DFT results

InGaPSb(11-20) slab in R3m, #160, thickness t = 6.3 Å | PBEsol | average nearest-neighbour interatomic distance: 2.502 Å | slab thickness between the outermost nuclei: 5.170 Å | separation of the closest pair of atoms: 2.370 Å
YScAlN3 in C2/m, (100) surface, 14.4 Å film | PBE | average nearest-neighbour interatomic distance: 2.069 Å | slab thickness between the outermost nuclei: 13.91 Å | separation of the closest pair of atoms: 1.895 Å
CdCl2 in R-3m, sheet, 1 layer | r²SCAN+D3(BJ) | average nearest-neighbour interatomic distance: 2.645 Å | out-of-plane distance between the outermost atoms: 2.907 Å | a-axis lattice constant: 3.828 Å
SrCeO3(11-20) slab in P3m1, #156, thickness t = 3.8 Å | PBEsol | average nearest-neighbour interatomic distance: 2.146 Å | slab thickness between the outermost nuclei: 2.270 Å | separation of the closest pair of atoms: 2.075 Å